Si (111) contacted by TiGe2; r²SCAN with HSE06 band edges; electron injection barrier: 0.333 eV; hole injection barrier: 0.786 eV
R-3c InF3 (01-12) with a Pm-3m HfRu (110) overlayer; r²SCAN+rVV10 with HSE06 band edges (remark: this method failed a lab check: a barrier's change between two metals on one substrate); electron injection barrier: 0.0472 eV; hole injection barrier: 6.39 eV
Fm-3m Au(111) on Fm-3m Cs2TeCl6(111); r²SCAN+rVV10 with HSE06 band edges (remark: this method failed a lab check: a barrier's change between two metals on one substrate); electron injection barrier: 1.39 eV; hole injection barrier: 1.80 eV
InAs (001) contacted by ZrSi2; r²SCAN with HSE06 band edges (remark: this method failed a lab check: a barrier's change between two contacts on one III–V crystal; this method failed a lab check: a barrier's change between two nitrides or other such compounds on Si or Ge); electron injection barrier: -0.584 eV; hole injection barrier: 0.833 eV
Fm-3m NiSi2(111) on F-43m ZnS(111)A, fit 2; r²SCAN+rVV10 with HSE06 band edges (remark: this method failed a lab check: a barrier's change between two metals on one substrate); electron injection barrier: 1.72 eV; hole injection barrier: 1.69 eV
P2_1/c HfO2 (11-1) with a P2_1/m MoTe2 (001) overlayer; r²SCAN+rVV10 with HSE06 band edges (remark: this method failed a lab check: a barrier's change between two metals on one substrate); electron injection barrier: 2.86 eV; hole injection barrier: 2.81 eV
monolayer Sb2Te3 on Ti(11-20); r²SCAN+rVV10 with HSE06 band edges (remark: the sheet didn't stay whole; this method failed a lab check: a barrier's change between two contacts, against spectra); electron injection barrier: -0.00687 eV; hole injection barrier: 0.741 eV
Ni (111) in contact with delafossite-structured CuAlO2 (01−12); r²SCAN+rVV10 with HSE06 band edges; electron injection barrier: 1.86 eV
Fm-3m Al(100) on P63mc PbI2(0001) [4H polytype]; r²SCAN+rVV10 with HSE06 band edges (remark: this method failed a lab check: a barrier's change between two metals on one substrate); electron injection barrier: -0.112 eV; hole injection barrier: 2.31 eV
F-43m GaP (110) with a Fm-3m YP (100) overlayer; r²SCAN+rVV10 with HSE06 band edges (remark: this method failed a lab check: a barrier's change between two metals on one substrate); electron injection barrier: 1.05 eV; hole injection barrier: 1.16 eV
P-4m2 InGaP2 (100) [zincblende (110)] with a P6_3/mmc NiAs (10-10) overlayer; r²SCAN+rVV10 with HSE06 band edges (remark: this method failed a lab check: a barrier's change between two metals on one substrate); electron injection barrier: 0.966 eV; hole injection barrier: 0.815 eV
Cmcm DyCl3 (001) with a Fm-3m TiN (100) overlayer; r²SCAN+rVV10 with HSE06 band edges (remark: this method failed a lab check: a barrier's change between two metals on one substrate; 4f levels left out); electron injection barrier: 0.195 eV; hole injection barrier: 4.59 eV